Relaxed structures from a DFT study of Hg on Ga's site in GaAs (F-43m)

They can include metastable forms, forms that only their symmetry keeps from distorting, and reference structures, such as a clean host or a free molecule. Many lattices were held, and may come from another functional. Learned potentials proposed many of the starting structures, and made any amorphous part.

A supercell with the defect (108 As, 107 Ga and 1 Hg atoms, charge -1), relaxed in r2SCAN:
216
Lattice="0 0 -17.0037 17.0042 0 0 0 -17.0043 0" pbc="T T T"
Ga 2.85 -14.156 -16.976
Ga 5.682 -11.323 -17.002
Ga 11.323 -5.682 -17.002
Ga 14.154 -2.85 -16.975
As 7.083 -15.587 -15.587
As 12.763 -15.59 -15.588
As 9.92 -12.753 -15.586
As 15.589 -12.763 -15.589
As 4.275 -12.728 -15.585
As 1.417 -9.92 -15.587
As 7.092 -9.912 -15.584
As 12.753 -9.92 -15.586
As 4.251 -7.084 -15.586
As 9.912 -7.092 -15.584
As 15.587 -7.084 -15.587
As 7.084 -4.251 -15.586
As 12.728 -4.276 -15.585
As 1.415 -4.241 -15.589
As 4.241 -1.415 -15.589
As 9.92 -1.417 -15.587
As 1.491 -15.513 -15.513
As 15.512 -1.491 -15.513
Ga 2.849 -16.978 -14.156
Ga 0.029 -14.155 -14.155
Ga 5.67 -14.167 -14.166
Ga 11.344 -14.177 -14.176
Ga 2.838 -11.334 -14.167
Ga 8.504 -11.337 -14.169
Ga 14.177 -11.344 -14.176
Ga 0 -8.502 -14.17
Ga 5.667 -8.5 -14.169
Ga 11.337 -8.504 -14.169
Ga 2.827 -5.661 -14.177
Ga 8.5 -5.667 -14.169
Ga 14.167 -5.67 -14.166
Ga 5.661 -2.827 -14.177
Ga 11.334 -2.837 -14.166
Ga 16.977 -2.848 -14.156
Ga 8.502 0 -14.17
Ga 14.155 -0.029 -14.154
As 9.919 -15.586 -12.753
As 15.589 -15.588 -12.763
As 7.088 -12.751 -12.751
As 12.755 -12.755 -12.755
As 4.253 -9.916 -12.751
As 9.92 -9.92 -12.752
As 15.587 -9.919 -12.753
As 1.417 -7.084 -12.753
As 7.084 -7.084 -12.752
As 12.751 -7.088 -12.751
As 9.916 -4.253 -12.751
As 4.249 -4.248 -12.755
As 1.415 -1.415 -12.763
As 7.084 -1.417 -12.753
As 4.274 -15.586 -12.73
As 1.419 -12.728 -12.729
As 15.586 -4.275 -12.729
As 12.728 -1.418 -12.728
Ga 5.681 -17.001 -11.323
Ga 2.838 -14.167 -11.334
Ga 8.504 -14.169 -11.336
Ga 14.177 -14.177 -11.342
Ga 0.002 -11.323 -11.323
Ga 5.669 -11.336 -11.335
Ga 11.339 -11.339 -11.339
Ga 2.835 -8.5 -11.337
Ga 8.502 -8.502 -11.336
Ga 14.17 -8.505 -11.337
Ga 5.665 -5.665 -11.339
Ga 11.336 -5.669 -11.335
Ga 17.001 -5.681 -11.323
Ga 2.827 -2.827 -11.343
Ga 8.5 -2.835 -11.337
Ga 14.167 -2.838 -11.334
Ga -0.001 0.001 -11.345
Ga 11.323 -0.002 -11.322
As 1.416 -15.587 -9.921
As 7.091 -15.584 -9.913
As 12.753 -15.587 -9.919
As 4.253 -12.751 -9.916
As 9.92 -12.752 -9.92
As 15.587 -12.753 -9.919
As 1.42 -9.912 -9.913
As 7.086 -9.919 -9.919
As 12.752 -9.92 -9.92
As 4.252 -7.084 -9.92
As 9.918 -7.086 -9.919
As 15.584 -7.092 -9.913
As 1.417 -4.251 -9.92
As 7.084 -4.252 -9.92
As 12.751 -4.253 -9.916
As 4.251 -1.417 -9.92
As 9.912 -1.42 -9.913
As 15.587 -1.416 -9.921
Ga 0 -14.171 -8.501
Ga 5.667 -14.169 -8.5
Ga 11.338 -14.169 -8.503
Ga 2.835 -11.337 -8.5
Ga 8.502 -11.337 -8.502
Ga 14.17 -11.338 -8.503
Ga 0 -8.502 -8.502
Ga 5.668 -8.502 -8.502
Ga 11.337 -8.503 -8.502
Ga 2.835 -5.667 -8.504
Ga 8.502 -5.668 -8.502
Ga 14.169 -5.668 -8.5
Ga 0 -2.833 -8.502
Ga 5.667 -2.835 -8.504
Ga 11.337 -2.835 -8.5
Ga 2.833 0 -8.502
Ga 8.502 0.001 -8.502
Ga 14.171 0 -8.501
As 4.251 -15.587 -7.085
As 9.913 -15.584 -7.092
As 15.588 -15.588 -7.083
As 1.418 -12.753 -7.084
As 7.084 -12.752 -7.084
As 12.751 -12.751 -7.087
As 4.252 -9.92 -7.084
As 9.919 -9.919 -7.085
As 15.584 -9.913 -7.091
As 1.42 -7.091 -7.092
As 7.086 -7.086 -7.086
As 12.752 -7.085 -7.084
As 4.253 -4.253 -7.088
As 9.92 -4.252 -7.085
As 15.586 -4.251 -7.085
As 1.417 -1.417 -7.084
As 7.092 -1.42 -7.092
As 12.753 -1.418 -7.085
Ga 11.323 -17.002 -5.681
Ga 2.828 -14.177 -5.661
Ga 8.501 -14.169 -5.667
Ga 14.168 -14.168 -5.669
Ga 5.666 -11.339 -5.665
Ga 11.336 -11.336 -5.668
Ga 17.002 -11.323 -5.681
Ga 2.835 -8.504 -5.667
Ga 8.502 -8.502 -5.668
Ga 14.17 -8.501 -5.667
Ga 0.002 -5.682 -5.681
Ga 5.669 -5.669 -5.669
Ga 11.339 -5.666 -5.665
Ga 2.838 -2.838 -5.67
Ga 8.504 -2.835 -5.667
Ga 14.177 -2.828 -5.661
Ga 0.001 -0.001 -5.659
Ga 5.682 -0.002 -5.681
As 7.085 -15.587 -4.251
As 12.729 -15.586 -4.275
As 9.917 -12.751 -4.253
As 15.586 -12.729 -4.275
As 1.418 -9.919 -4.251
As 7.085 -9.92 -4.252
As 12.751 -9.917 -4.253
As 4.253 -7.088 -4.253
As 9.92 -7.085 -4.252
As 15.587 -7.085 -4.251
As 1.419 -4.275 -4.276
As 7.088 -4.253 -4.253
As 4.276 -1.419 -4.276
As 9.919 -1.418 -4.251
As 1.416 -15.589 -4.242
As 4.249 -12.755 -4.249
As 12.755 -4.249 -4.249
As 15.589 -1.417 -4.242
Ga 14.155 -16.979 -2.85
Ga 5.662 -14.177 -2.827
Ga 11.335 -14.168 -2.837
Ga 16.979 -14.155 -2.85
Ga 2.828 -11.343 -2.827
Ga 8.501 -11.337 -2.834
Ga 14.168 -11.335 -2.836
Ga 0.001 -8.502 -2.833
Ga 5.668 -8.504 -2.835
Ga 11.337 -8.501 -2.835
Ga 2.838 -5.67 -2.837
Ga 8.504 -5.668 -2.835
Ga 14.177 -5.661 -2.827
Ga 0.028 -2.85 -2.848
Ga 5.67 -2.838 -2.837
Ga 11.343 -2.828 -2.827
Ga 2.85 -0.03 -2.85
Ga 8.503 0 -2.833
As 15.51 -15.51 -1.495
As 1.49 -1.49 -1.491
As 4.241 -15.589 -1.416
As 9.921 -15.588 -1.417
As 1.416 -12.763 -1.415
As 7.085 -12.753 -1.418
As 12.729 -12.729 -1.418
As 4.251 -9.919 -1.418
As 9.913 -9.913 -1.42
As 15.588 -9.92 -1.417
As 1.417 -7.083 -1.417
As 7.091 -7.091 -1.42
As 12.753 -7.085 -1.418
As 4.275 -4.275 -1.419
As 9.919 -4.251 -1.418
As 15.588 -4.242 -1.415
As 7.084 -1.417 -1.417
As 12.762 -1.416 -1.415
Hg 17 -17 -0.003
Ga 8.503 -14.171 0
Ga 14.155 -14.156 -0.026
Ga 0 -11.345 0
Ga 11.323 -11.323 -0.002
Ga 2.834 -8.502 0
Ga 8.502 -8.502 0
Ga 14.171 -8.503 0
Ga 0 -5.66 0
Ga 5.681 -5.681 -0.003
Ga 2.848 -2.848 -0.028
Ga 8.502 -2.833 0
Ga 5.66 0 0
Ga 11.345 -0.001 0
